r2SCAN meta-GGA predicts that hexagonal WC (P-6m2) (WC-type, [2-1-10] tension under a constant hydrostatic pressure of 4 GPa, other stress components relaxed, stress and strain relative to the hydrostatic state) has a shortest W–C bond length at peak stress among bonds present in the unstrained crystal of 2.13 Å and a maximum W–C bond length at peak stress (bonds as defined in the unstrained crystal) of 2.37 Å.